DFT results

TaB2 (P6/mmm), Cd migration by the interstitial mechanism by r2SCAN meta-GGA => magnetic moment of Cd in the lowest-energy state 0 Bohr magnetons, relaxation volume Ω<sub>rel</sub> of the lowest-energy state 28.8 Å³, minimum Cd-B distance in the ground state 2.06 Å, minimum Cd-Ta distance in the ground state 2.62 Å